Computed values

When CuKS (space group P4/nmm, #129) is calculated with r²SCAN, the formation energy from the elements is -0.75 eV per atom. We ran the free ion's multiplets on Nd4Sb3 (space group I-43d) and found that its free-ion μ$_{eff}$ of the f ion at 300 K is 3.7 Bohr magnetons.